First-principles data

formula & symmetry & theory & volume [Å³ per atom] \\
\hline
Fe$_{6}$CoPt$_{2}$Ni & P4mm & DFT-PBEsol & 12.0 \\